Simulation summary

B2GP-PLYP-D3(BJ)//ωB97X-D3(BJ) gives the gas-phase dissociation WCl5(SMe) → WCl5 + SMe (remark: not checked against measurements) a bond dissociation energy (BDE) at 0 K of 1.77 eV. CCSD(T)//ωB97X-D3(BJ) predicts that the gas-phase dissociation BH(NMe2) → BH + NMe2 (remark: not checked against measurements) has a bond dissociation energy (BDE) at 0 K of 4.54 eV. PBE0-D3(BJ)//ωB97X-D3(BJ) predicts that the gas-phase dissociation BMe(PH3) → BMe + PH3 (remark: not checked against measurements; a ground state's spin is unsure) has a bond dissociation energy (BDE) at 0 K of 0.67 eV. r2SCAN-D4//ωB97X-D3(BJ) predicts that the reaction CrOF3(g) → CrF3(g) + O(g) (remark: not checked against measurements) has a bond dissociation energy (BDE) at 0 K of 4.64 eV. ωB97M-V//ωB97X-D3(BJ) gives the gas-phase dissociation CuCl(thf) → Cu(thf) + Cl (thf: tetrahydrofuran) (remark: not checked against measurements) a bond dissociation energy (BDE) at 0 K of 4.90 eV. ωB97M-V//ωB97X-D3(BJ) gives the gas-phase dissociation MoSCl3 → MoSCl2 + Cl (remark: not checked against measurements) a bond dissociation energy (BDE) at 0 K of 3.28 eV. B2GP-PLYP-D3(BJ)//ωB97X-D3(BJ) predicts that the reaction VF3(g) → VF2(g) + F(g) (remark: not checked against measurements) has a bond dissociation energy (BDE) at 0 K of 5.07 eV. CCSD(T)//ωB97X-D3(BJ) predicts that the gas-phase dissociation RuF(CO)2 → RuF(CO) + CO (remark: not checked against measurements) has a bond dissociation energy (BDE) at 0 K of 2.22 eV. r2SCAN-D4//ωB97X-D3(BJ) gives the gas-phase dissociation Si(NMe2)2(NEtMe) → Si(NMe2)(NEtMe) + NMe2 (remark: not checked against measurements) a bond dissociation energy (BDE) at 0 K of 2.01 eV. PBE0-D3(BJ)//ωB97X-D3(BJ) gives the gas-phase dissociation AlMe(NMe2) → AlMe + NMe2 (remark: not checked against measurements) a bond dissociation energy (BDE) at 0 K of 2.41 eV. B2GP-PLYP-D3(BJ)//ωB97X-D3(BJ) predicts that the reaction SiCl2BrI(g) → SiCl2I(g) + Br(g) (remark: not checked against measurements) has a bond dissociation energy (BDE) at 0 K of 3.74 eV. B2GP-PLYP-D3(BJ)//ωB97X-D3(BJ) gives the gas-phase dissociation SiF3(Me-amd) → SiF2(Me-amd) + F (Me-amd: N,N'-dimethylacetamidinato) (remark: not checked against measurements) a bond dissociation energy (BDE) at 0 K of 6.88 eV. PBE0-D3(BJ)//ωB97X-D3(BJ) gives the gas-phase dissociation HtBu-amd → (CH3)2CNHC(CH3)NC(CH3)3 + CH3 (parent molecule: N,N'-di-tert-butylacetamidine) (remark: not checked against measurements) a bond dissociation energy (BDE) at 0 K of 3.32 eV. CCSD(T)//ωB97X-D3(BJ) predicts that the gas-phase atomization of RhBr to Rh + Br (remark: not checked against measurements; includes a large, rough spin-orbit shift; a ground state's spin is unsure; an atom's spin-orbit lowering may be too small) has a bond dissociation energy (BDE) at 0 K of 3.03 eV. r2SCAN-D4//ωB97X-D3(BJ) predicts that the gas-phase dissociation SiCl3(dmp) → SiCl2(dmp) + Cl (dmp: 3-dimethylaminopropyl) (remark: not checked against measurements) has a bond dissociation energy (BDE) at 0 K of 4.35 eV. ωB97M-V//ωB97X-D3(BJ) predicts that the reaction SiH(NiPr2)(g) → Si(NiPr2)(g) + H(g) (remark: not checked against measurements) has a bond dissociation energy (BDE) at 0 K of 3.27 eV. PBE0-D3(BJ)//ωB97X-D3(BJ) predicts that the reaction CoOCl(g) → CoCl(g) + O(g) (remark: not checked against measurements) has a bond dissociation energy (BDE) at 0 K of 4.15 eV. PBE0-D3(BJ)//ωB97X-D3(BJ) predicts that the gas-phase dissociation Mo(allyl)(CO) → Mo(CO) + allyl (remark: not checked against measurements; a ground state's spin is unsure) has a bond dissociation energy (BDE) at 0 K of 2.87 eV. B2GP-PLYP-D3(BJ)//ωB97X-D3(BJ) predicts that the gas-phase dissociation MoMe → Mo + CH3 (remark: not checked against measurements) has a bond dissociation energy (BDE) at 0 K of 2.10 eV. r2SCAN-D4//ωB97X-D3(BJ) predicts that the gas-phase dissociation Mo(NtBu)(OH) → Mo(OH) + NtBu (remark: not checked against measurements) has a bond dissociation energy (BDE) at 0 K of 4.73 eV. ωB97M-V//ωB97X-D3(BJ) gives the gas-phase dissociation LaCl2(NHMe) → LaCl(NHMe) + Cl (remark: not checked against measurements) a bond dissociation energy (BDE) at 0 K of 5.50 eV. CCSD(T)//ωB97X-D3(BJ) gives the gas-phase dissociation Ti(vinyl)Cl3 → Ti(vinyl)Cl2 + Cl (remark: not checked against measurements; some of this molecule's thresholds have a large triples correction) a bond dissociation energy (BDE) at 0 K of 4.12 eV. B2GP-PLYP-D3(BJ)//ωB97X-D3(BJ) gives the reaction MoCl5(SH)(g) → MoCl5(g) + SH(g) (remark: not checked against measurements) a bond dissociation energy (BDE) at 0 K of 1.16 eV. ωB97M-V//ωB97X-D3(BJ) gives the gas-phase dissociation GaCl2(Me-amd) → GaCl(Me-amd) + Cl (Me-amd: N,N'-dimethylacetamidinato) (remark: not checked against measurements) a bond dissociation energy (BDE) at 0 K of 4.52 eV. CCSD(T)//ωB97X-D3(BJ) gives the reaction CaI2(g) → CaI(g) + I(g) (remark: not checked against measurements) a bond dissociation energy (BDE) at 0 K of 3.65 eV. r2SCAN-D4//ωB97X-D3(BJ) gives the reaction POF3(g) → POF2(g) + F(g) (remark: not checked against measurements) a bond dissociation energy (BDE) at 0 K of 5.88 eV. PBE0-D3(BJ)//ωB97X-D3(BJ) predicts that the gas-phase dissociation GaF3(py) → GaF3 + pyridine (py: pyridine) (remark: not checked against measurements) has a bond dissociation energy (BDE) at 0 K of 1.72 eV. PBE0-D3(BJ)//ωB97X-D3(BJ) gives the gas-phase dissociation MePO3H2 → CH3P(O)OH + OH (parent molecule: methylphosphonic acid) (remark: not checked against measurements) a bond dissociation energy (BDE) at 0 K of 4.92 eV. PBE0-D3(BJ)//ωB97X-D3(BJ) predicts that the reaction Zr(GeH3)Cl3(g) → Zr(GeH3)Cl2(g) + Cl(g) (remark: not checked against measurements) has a bond dissociation energy (BDE) at 0 K of 5.07 eV. B2GP-PLYP-D3(BJ)//ωB97X-D3(BJ) predicts that the gas-phase dissociation GeMe(CF3) → Ge(CF3) + CH3 (remark: not checked against measurements) has a bond dissociation energy (BDE) at 0 K of 2.79 eV. CCSD(T)//ωB97X-D3(BJ) gives the reaction TiO(OH)2(g) → TiO(OH)(g) + OH(g) (remark: not checked against measurements; some of this molecule's thresholds have a large triples correction) a bond dissociation energy (BDE) at 0 K of 5.53 eV. CCSD(T)//ωB97X-D3(BJ) gives the gas-phase dissociation SnMe2I → SnMe2 + I (remark: not checked against measurements) a bond dissociation energy (BDE) at 0 K of 1.75 eV.